Calculated properties

formula, system, functional, remark, result
amorphous InZnO_x (In/Zn = 1/3), "O atom (neighbours Zn at 1.90 Å (which has 4 O), Zn at 2.01 Å (4 O), Zn at 2.02 Å (4 O), In at 2.08 Å (5 O); 2.39 Å from the defect) at an O vacancy (charge +2; the missing O was bonded to 2 In and 2 Zn; nearest metals Zn at 2.1 Å, Zn at 2.5 Å, In at 2.5 Å, Zn at 2.9 Å and In at 2.9 Å), 1 eV broadening, energy scale calibrated to ZnO's measured peak", r²SCAN with a full core hole, not checked against measurements; a learned potential made the glass; includes a lasting rearrangement of the glass, peak cross-section of the O K-edge absorption (1st of 4 peaks) 0.83 Mb; peak cross-section of the O K-edge absorption (2nd of 4 peaks) 0.73 Mb; peak cross-section of the O K-edge absorption (3rd of 4 peaks) 0.95 Mb; peak cross-section of the O K-edge absorption (4th of 4 peaks) 0.48 Mb
"In-Ga-Zn oxide (amorphous, 2:1:3 metal atomic ratio)", "O atom (neighbours In at 2.13 Å (which has 5 O), In at 2.16 Å (5 O), In at 2.23 Å (6 O), In at 2.27 Å (6 O); 2.84 Å from the defect) at an O vacancy (charge 0; the missing O was bonded to 1 In, 1 Ga and 1 Zn; nearest metals Ga at 1.7 Å, Zn at 1.7 Å, In at 2.2 Å, In at 3.0 Å and Zn at 3.3 Å), 1 eV broadening, energy scale calibrated to ZnO's measured peak", LAK with a full core hole on r²SCAN geometries, not checked against measurements; a learned potential made the glass, peak cross-section of the O K-edge absorption (1st of 2 peaks) 0.83 Mb; peak cross-section of the O K-edge absorption (2nd of 2 peaks) 0.96 Mb